Calculated properties

ωB97M-V without VV10//ωB97X-D3(BJ) run on gaseous SiCl(OMe)2, name: chlorodimethoxosilicon finished: μ = 0.65 D
r2SCAN+rVV10 run on polar o-phase (Pca21) HfO2 (001) film with 6 layers of metal ions and vacuum on both sides, polar axis c, 1×2 cell, with 2 × (OH⁻ added on the positive face and H⁺ added on the negative face), doped with 1 Al for Hf and 1 F for O per 52 Å² cell, dopants in the outermost cation layer at the polarization's positive face (remark: this method missed its lab check) finished: E(Al in the given layer) − E(Al at the film center) = -1.358 eV per Al
PBE0-D3(BJ)//ωB97X-D3(BJ) run on gas-phase dissociative ionization e⁻ + Ir(allyl)(CO) → Ir(CO)⁺ + allyl + 2 e⁻ (remark: not checked against measurements) finished: Eth (thermochemical, 0 K) = 11.52 eV
a collision-limit estimate on CCSD(T)//PBE0-D3(BJ) run on gas-phase reaction SiH2I2 → SiH2I + I (remark: not checked against measurements) finished: upper-limit estimate of log10(k∞ / s⁻¹) at T = 200 °C = -15.9, upper-limit estimate of log10(k∞ / s⁻¹) at T = 300 °C = -10.2, upper-limit estimate of log10(k∞ / s⁻¹) at T = 400 °C = -6.2
scalar-relativistic r2SCAN run on two-atom system of uncharged Be and Mg in free space, best candidate found for the electronic ground state finished: HOMO energy at 1.2 Å = -4.79 eV, HOMO energy at 1.3 Å = -4.55 eV, HOMO energy at 1.4 Å = -4.30 eV, HOMO energy at 1.5 Å = -4.05 eV, HOMO energy at 1.6 Å = -4.22 eV, HOMO energy at 1.8 Å = -3.84 eV
transition-state theory with Eckart tunneling on PBE0-D3(BJ)//ωB97X-D3(BJ) (ωB97X-V for some structures) run on vapor-phase ligand metathesis of MoF6 with TiCl4 giving MoClF5 and TiCl3F (remark: not checked against measurements) finished: log₁₀[k∞(100 °C)/(cm³ molec⁻¹ s⁻¹)] = -21.9, log₁₀[k∞(200 °C)/(cm³ molec⁻¹ s⁻¹)] = -20.4, log₁₀[k∞(300 °C)/(cm³ molec⁻¹ s⁻¹)] = -19.4, log₁₀[k∞(400 °C)/(cm³ molec⁻¹ s⁻¹)] = -18.6
PBE0-D3(BJ)//ωB97X-D3(BJ) run on gaseous MoO(NMe2), name: (dimethylamido)oxomolybdenum (remark: the doublet is spin-contaminated, so the true gap may differ much) finished: electronic energy difference E(doublet) − E(quartet) = 0.58 eV
ωB97M-V//r2SCAN+rVV10 run on NF3 adsorbed on Si(100)-(2×1), with one H on each dimer atom, coverage 0.85 per nm², intact (remark: not checked against measurements; at best metastable, as a reacted form is lower in r2SCAN+rVV10) finished: electronic adsorption energy ΔE_ads, exothermic negative = -0.17 eV
r2SCAN+rVV10 run on OH/NH-terminated β-Si3N4(0001) (6.0 OH/nm², 6.0 NH/nm²), etch step (*N)2(*NH)Si(OH) + H2O(g) → (*N)2Si(OH)2···*NH2 (H2O adding across the Si-N back bond (to *NH)), simulation cell of 1.50 nm² (remark: one edge is a state of the slab's back; the surface is metastable, as it has a lower form) finished: highest occupied orbital energy of the initial slab on the absolute vacuum scale = -6.62 eV, E_LUMO (slab, before reaction, vs. vacuum) = -1.99 eV
ωB97X-D3(BJ) run on gaseous Pt(CO)4, name: tetracarbonylplatinum finished: E_ZPE = 0.840 eV
scalar-relativistic r2SCAN run on an isolated pair of neutral C and I atoms, lowest electronic state found, positive if the I end is positive finished: electric dipole moment μ(r = 0.5 Å) = 2.81 D, electric dipole moment μ(r = 0.6 Å) = 1.58 D, electric dipole moment μ(r = 0.7 Å) = -2.17 D, electric dipole moment μ(r = 0.8 Å) = -1.80 D, electric dipole moment μ(r = 0.9 Å) = -0.83 D, electric dipole moment μ(r = 1 Å) = -0.47 D
HSE06 on r2SCAN geometries run on amorphous InGaZnO4, O atom (bonded to 1 Ga and 2 Zn; 2.69 Å from the defect) at an O vacancy holding one H (charge +1; as H on metal; the missing O was bonded to 1 In, 1 Ga and 1 Zn; nearest metals Ga at 1.7 Å, Zn at 2.1 Å, In at 2.3 Å, Zn at 2.8 Å and Zn at 3.0 Å) (remark: such values missed their lab check; a learned potential made the glass) finished: C_Q (e²qQ/h) of ¹⁷O = 2.53 MHz
r2SCAN+rVV10 run on SiH2(NEt2)2 adsorbed on TiN(111), with a full layer of O in the places of the next N, molecularly adsorbed at 0.68 per nm² (remark: an idealized termination; at best metastable, as a reacted form is lower in r2SCAN+rVV10; a bond of the surface opens) finished: Bader net charge on the adsorbed molecule or its fragments = 0.22 e, work function shift upon adsorption = -2.03 eV
HSE06 (partly with r2SCAN force constants) + T-matrix and Boltzmann transport run on corundum (Al2O3), Pb_Al center, direction-averaged, q = +1, n_def = 1e20 cm⁻³, carrier-phonon scattering not included (remark: the same calculation in r2SCAN missed its lab check on dopants that give free carriers; the defect's scattering is probably a little low; may not be converged in the phonon mesh) finished: lattice thermal conductivity suppression (1 − κL/κL,0) at 300 K = 34 %, additional thermal resistivity at 300 K = 14 m K/kW
DD-PBE0 on HSE06 geometries run on m-HfO2, N_O–Al_Hf, charge +1, spin 1/2, on the O site with 3 Hf at a mean 2.08 Å, about C1 symmetry, nucleus: Al with 4 O at 1.86 to 1.89 Å and 1 N at 1.88 Å, part of the defect, 1.88 Å from the atom with the most spin (remark: this charge is never the stable one) finished: ²⁷Al nuclear quadrupole coupling constant (NQCC) = -10.8 MHz, spin density integrated over the atom's Voronoi cell = -0.002 electrons
rev-vdW-DF2 run on 4-layer stack of BN in Ab Bc Ab Bc stacking, site letters run upward through the stack, cations lowercase and anions uppercase (remark: not checked against measurements) finished: V_2 − V_1 (mean electrostatic potential at each layer's atoms, layers numbered from the bottom) = 156.9 mV, V_3 − V_2 (mean electrostatic potential at each layer's atoms, layers numbered from the bottom) = -130.2 mV, V_4 − V_3 (mean electrostatic potential at each layer's atoms, layers numbered from the bottom) = 102.9 mV